Calculated properties

- gas-phase dissociation La(vinyl)Cl2 → La(vinyl)Cl + Cl: B2GP-PLYP-D3(BJ)//ωB97X-D3(BJ) (remark: not checked against measurements) bond strength (BDE, 0 K) 5.35 eV
- removal of one oxygen atom from an isolated ReO3(NH2) molecule to leave ReO2(NH2): CCSD(T)//ωB97X-D3(BJ) (remark: not checked against measurements; some of this molecule's thresholds have a large triples correction) bond strength (BDE, 0 K) 5.78 eV
- gas-phase dissociation MoCp2Br → MoCpBr + Cp: r2SCAN-D4//ωB97X-D3(BJ) (remark: not checked against measurements) bond strength (BDE, 0 K) 3.49 eV
- Zn–CF3 bond cleavage in gas-phase Zn(CF3): CCSD(T)//ωB97X-D3(BJ) (remark: not checked against measurements) bond strength (BDE, 0 K) 0.76 eV